Computed values

| crystal | system | functional | length of the newly formed As-Si bond in the product [angstrom] | length of the newly formed H-Si bond in the product [angstrom] |
|---|---|---|---|---|
| H/Si(110) surface, H-covered everywhere but the reaction site | reaction AsH2C(CH3)3(g) → AsHC(CH3)3* + H* (dissociative adsorption) at two top atoms that surface each other across a trough (bare Si and bare Si), in-plane supercell area 1.25 nm² | r2SCAN+rVV10 | 2.40 | 1.49 |